- ScZrN$_{2}$ [P4/mmm]: phonons alone in r2SCAN, at 300 K mean free path of electrons at 300 K in r2SCAN, with any correction for spin-orbit coupling 10.7 nm, phonon-limited resistivity at 300 K 10.69 μΩ cm
- Y$_{4}$Mg$_{3}$Sn [R-3m]: the Boltzmann equation for a metal (on r2SCAN's electron-phonon coupling, with PBEsol's spin-orbit correction) mean free path of electrons at 300 K in r2SCAN, with any correction for spin-orbit coupling 6.3 nm, phonon-limited resistivity at 300 K in r2SCAN, with any correction for spin-orbit coupling 35.75 μΩ cm, resistivity at 300 K of a square wire 8 nm wide in r2SCAN, with any correction for spin-orbit coupling 57.2 μΩ cm, Drude lifetime of the electrons at 300 K in r2SCAN, with any correction for spin-orbit coupling 15.8 fs, ratio of the highest to the lowest resistivity by direction in r2SCAN, with any correction for spin-orbit coupling 1.06, phonon-limited resistivity at 300 K along the best direction in r2SCAN, with any correction for spin-orbit coupling 35.04 μΩ cm
- HfTa5Nb6 [Immm]: the Boltzmann equation for a metal (on r2SCAN's electron-phonon coupling, with PBEsol's spin-orbit correction) mean free path of electrons at 300 K in r2SCAN, with any correction for spin-orbit coupling 1.6 nm, phonon-limited resistivity at 300 K in r2SCAN, with any correction for spin-orbit coupling 40.13 μΩ cm, resistivity at 300 K of a square wire 8 nm wide in r2SCAN, with any correction for spin-orbit coupling 37.3 μΩ cm, Drude lifetime of the electrons at 300 K in r2SCAN, with any correction for spin-orbit coupling 3.2 fs, ratio of the highest to the lowest resistivity by direction 1.61, phonon-limited resistivity at 300 K along the best direction 32.54 μΩ cm
- CaRh2Si2 [I4/mmm]: phonons alone in r2SCAN, at 300 K mean free path of electrons at 300 K in r2SCAN, with any correction for spin-orbit coupling 15.7 nm, phonon-limited resistivity at 300 K in r2SCAN, with any correction for spin-orbit coupling 10.84 μΩ cm
- Y$_{2}$Pt [Pnma]: the Boltzmann equation for a metal (on r2SCAN's electron-phonon coupling, with PBEsol's spin-orbit correction) mean free path of electrons at 300 K in r2SCAN, with any correction for spin-orbit coupling 2.3 nm, phonon-limited resistivity at 300 K in r2SCAN, with any correction for spin-orbit coupling 120.17 μΩ cm, resistivity at 300 K of a square wire 8 nm wide in r2SCAN, with any correction for spin-orbit coupling 86.0 μΩ cm, Drude lifetime of the electrons at 300 K 9.1 fs, ratio of the highest to the lowest resistivity by direction in r2SCAN, with any correction for spin-orbit coupling 3.38, phonon-limited resistivity at 300 K along the best direction in r2SCAN, with any correction for spin-orbit coupling 72.37 μΩ cm
- Zr$_{2}$Sn$_{3}$Si [Pmma]: the Boltzmann equation for a metal (on r2SCAN's electron-phonon coupling, with PBEsol's spin-orbit correction) mean free path of electrons at 300 K in r2SCAN, with any correction for spin-orbit coupling 10.6 nm, phonon-limited resistivity at 300 K in r2SCAN, with any correction for spin-orbit coupling 32.50 μΩ cm, resistivity at 300 K of a square wire 8 nm wide in r2SCAN, with any correction for spin-orbit coupling 46.2 μΩ cm, Drude lifetime of the electrons at 300 K in r2SCAN, with any correction for spin-orbit coupling 17.2 fs, ratio of the highest to the lowest resistivity by direction 4.58, phonon-limited resistivity at 300 K along the best direction 22.79 μΩ cm
- Sc$_{5}$Ti$_{3}$N$_{8}$ [R-3m]: phonons alone in r2SCAN, at 300 K mean free path of electrons at 300 K in r2SCAN, with any correction for spin-orbit coupling 8.0 nm, phonon-limited resistivity at 300 K 15.90 μΩ cm
- Sc$_{3}$Rh$_{4}$Zn [R-3m]: phonons alone in r2SCAN, at 300 K mean free path of electrons at 300 K in r2SCAN, with any correction for spin-orbit coupling 26.9 nm, phonon-limited resistivity at 300 K 6.70 μΩ cm
- Sc$_{4}$TiN$_{5}$ [I4/mmm]: phonons alone in r2SCAN, at 300 K mean free path of electrons at 300 K in r2SCAN, with any correction for spin-orbit coupling 10.5 nm, phonon-limited resistivity at 300 K in r2SCAN, with any correction for spin-orbit coupling 30.69 μΩ cm
- Ac$_{2}$Cu [C2/m]: the Boltzmann equation for a metal (on r2SCAN's electron-phonon coupling, with PBEsol's spin-orbit correction) mean free path of electrons at 300 K in r2SCAN, with any correction for spin-orbit coupling 1.8 nm, phonon-limited resistivity at 300 K in r2SCAN, with any correction for spin-orbit coupling 132.97 μΩ cm, resistivity at 300 K of a square wire 8 nm wide in r2SCAN, with any correction for spin-orbit coupling 104.1 μΩ cm, Drude lifetime of the electrons at 300 K in r2SCAN, with any correction for spin-orbit coupling 5.0 fs, ratio of the highest to the lowest resistivity by direction 1.97, phonon-limited resistivity at 300 K along the best direction 90.19 μΩ cm
- Lu$_{2}$Cu$_{2}$In [P4/mbm]: the Boltzmann equation for a metal (on r2SCAN's electron-phonon coupling, with PBEsol's spin-orbit correction) mean free path of electrons at 300 K in r2SCAN, with any correction for spin-orbit coupling 4.6 nm, phonon-limited resistivity at 300 K in r2SCAN, with any correction for spin-orbit coupling 31.94 μΩ cm, resistivity at 300 K of a square wire 8 nm wide in r2SCAN, with any correction for spin-orbit coupling 24.2 μΩ cm, Drude lifetime of the electrons at 300 K 8.4 fs, ratio of the highest to the lowest resistivity by direction in r2SCAN, with any correction for spin-orbit coupling 2.17, phonon-limited resistivity at 300 K along the best direction in r2SCAN, with any correction for spin-orbit coupling 20.46 μΩ cm
- Zr3GaO [Cmcm]: phonons alone in r2SCAN, at 300 K mean free path of electrons at 300 K in r2SCAN, with any correction for spin-orbit coupling 4.6 nm, phonon-limited resistivity at 300 K in r2SCAN, with any correction for spin-orbit coupling 41.86 μΩ cm